an H interstitial near the HfO$_{2}$/GaAs(110) interface (0.2 Å into the GaAs from interface 2, the lower (110) face of GaAs against HfO2, bonded to 1 O at charge +1, bonded to 2 Hf at charge -1) was studied in HISS (remark: one site in one model; its depth differs with its charge; the same calculation in HSE06 missed its lab check), where its transition level above valence band of GaAs (+1/-1) equals 0.79 eV.